| Formula | Symmetry | Case | Method | Remark | Activation energy for net-transport (non-tracer) diffusion of W in the basal plane at 300 °C [eV] | log10 of the mass-transport (not tracer) diffusion coefficient of W in cm²/s at 100 °C in the basal plane | log10 of the mass-transport (not tracer) diffusion coefficient of W in cm²/s at 300 °C in the basal plane | log10 of the mass-transport (not tracer) diffusion coefficient of W in cm²/s at 400 °C in the basal plane |
|---|---|---|---|---|---|---|---|---|
| tungsten disilicide | I4/mmm, #139 | stoichiometric compound | PBEsol + transition-state theory with r2SCAN vibrations | the same calculation in r2SCAN missed its lab check on diffusion in compounds; may not be converged with the cell's size; a lower path may exist | 6.35 | -84.9 | -55.0 | -46.7 |